First-principles data

We ran LDA on PdNb2S4Se2 (space group C2/m) (remark: doubtful: it includes the strain energy of another functional's geometry) and found that its formation energy per atom is -0.91 eV/atom. We ran HSE06 on BaPt3 (space group R-3m) and found that its stiffness matrix element C44 is 2.42 GPa and its ν (Hill average) is 0.326. We ran PBEsol on Fe3Al2Ge (space group P-3m1) (at the lattice parameters of Fe3Al2Si) and found that its calculated VBM–CBM gap is 0.00 eV. We ran LDA on CuCd2GaS4 (space group I-4) and found that its CBM effective mass is 0.08 m_e. When Ta3Nb2 (space group I4/mmm) is calculated with r²SCAN, the ρ(300 K) is 18.1 μΩ-cm. We ran HSE06 on OsPt5 (space group Cmmm) and found that its N(E) within ~0.2 eV of E_F is 0.985 states/eV per atom. We ran HSE06+D3 on Ga2TeS (space group P63mc) (under 2 GPa) and found that its mean atomic volume is 24.8 Å^3/atom. We ran PBEsol on CsGaS2 (space group R-3m) (at the lattice parameters of CsScS2) and found that its lowest optical phonon frequency at Γ (imaginary shown as negative) is 50.53 cm⁻¹, its average high-frequency dielectric constant is 6.711 and its direction-averaged n(0) is 2.591. When K2TiRuC6 (space group Fm-3m) is calculated with HSE06 (remark: without LO-TO splitting), the ω_max(Γ) is 783 cm⁻¹. When RbLiH2Cl4 (space group I422) is calculated with r²SCAN, the CBM effective mass is 0.50 m_e. We ran HSE06 on WMoN (space group P4/nmm) and found that its calculated VBM–CBM gap is 0.00 eV. When K2CdZrO4 (space group I-4) (at the lattice parameters of K2CdTiO4) is calculated with HSE06, the calculated VBM–CBM gap is 4.32 eV.